[rev-vdW-DF2//r2SCAN+rVV10] pristine Mo(110), reaction MoCp2H2 → C10H11Mo* + H* (by C-H scission; MoCp2H2 = bis(cyclopentadienyl)dihydridomolybdenum) at a full inhibitor layer of (dimethylamino)trimethylsilane (bound by SiMe3(NMe2) → SiC5H14N* + ½ H2; 2.0 per nm²), 1.54 nm² supercell (remark: not checked against measurements; the inhibitors move aside, over an unknown barrier): reaction energy (from the separated reactants to the adsorbed products) = -1.85 eV
[rev-vdW-DF2//r2SCAN+rVV10] pristine Ru(0001) surface, reaction RuCp2 → Ru(C5H5)* + C5H5* (dissociative adsorption), 1.01 nm² surface cell (remark: not checked against measurements): reaction energy (from the separated reactants to the product) = -2.98 eV, reaction energy (from the separated reactants to the product, at the best site found) = -3.22 eV